ScBiSe2Te, sheet, two layers, parallel, Te over a deeper Se by PET-OMAD-S+D3(BJ) (machine-learned potential) => binding energy of the two layers 0.731 J/m²
SbScSe2Te, 2D slab, bilayer, 180° twist, Te on top of Se by MACE-MPA-0+D3(BJ) (machine-learned potential) => binding energy of the two layers 0.256 J/m²
PtTe2, 2D slab, bilayer, 180° twist, Te on top of Pt by PBE+D3(BJ) => binding energy of the two layers 0.633 J/m²
SSeZr, 2D slab, bilayer, 180° twist, S on top of Zr by PBE+D3(BJ) => binding energy of the two layers 0.378 J/m²
InTe, 2D slab, bilayer, parallel stacking, Te over Te by PET-MAD-S 1.6+D3(BJ) (machine-learned potential) => binding energy of the two layers 0.161 J/m²
SeTeW, 2D slab, bilayer, 180° twist, Te above a hollow site by optB88-vdW => binding energy of the two layers 0.350 J/m²
Bi2Se2Te, 2D slab, bilayer, parallel stacking, Se over Se by vdW-DF-cx => binding energy of the two layers 0.211 J/m²
Bi2SeTe2, 2D slab, parallel-stacked bilayer, Te on top of Bi by PBE+D3(BJ) => binding energy of the two layers 0.378 J/m²
BrPZn2, 2D slab, parallel-stacked bilayer, Br on top of Zn by PET-OMat-S+D3(BJ) (machine-learned potential) => binding energy of the two layers 0.278 J/m²
BiSbSe3, 2D slab, bilayer, 0° twist, Se over deeper-lying Se by DFT (r2SCAN) (remark: doubtful: it includes the strain energy of another functional's geometry) => binding energy of the two layers 0.021 J/m²
Bi2S3, 2D slab, parallel-stacked bilayer, S on top of Bi by PBE+D3 => binding energy of the two layers 0.316 J/m²
BiSbSe2Te, 2D slab, bilayer, 180° twist, Se on top of Sb by PBE+D3(BJ) => binding energy of the two layers 0.388 J/m²